Calculated properties

(111)-oriented B1 lead monoselenide surface, outermost layer a half-occupied layer of Pb, subsurface Se, from the bulk band edges
functional: r2SCAN+rVV10
ionization energy: 3.99 eV

(110)-oriented NaEuAsS4 surface (Ama2), outermost layer S, subsurface S and S, from the bulk band edges
functional: r²SCAN
ionization energy: 4.56 eV

Sr4CoO6 (R-3c), (01-12) surface, ending in half a plane of Sr over O, from the bulk band edges
functional: r2SCAN+U
ionization energy: 2.63 eV

(012)-oriented K2(OH)Br surface (P21/m), outermost layer H (out of KHBr), subsurface O, K, KBr (out of KHBr) and KHBr, from the bulk band edges
functional: HSE06
ionization energy: 6.06 eV